crystal	space group	case	theory	remark	surface energy [J/m²]
(100) tetragonal Ta-Nb-W compound Ta2NbW5 surface	I4/mmm, tetragonal	film thickness 9.0 Å	HSE06	doubtful: it includes the strain energy of another functional's geometry	3.33